Calculated properties

Task: estimate the SG4 result for ZnAlInSiN4 (I-4).
Answer: ΔH$_{mix}$ relative to ZnAl$_{2}$SiN$_{4}$ (I$\bar{4}$2m) and ZnIn$_{2}$SiN$_{4}$ (I$\bar{4}$2m) -4.863 meV/atom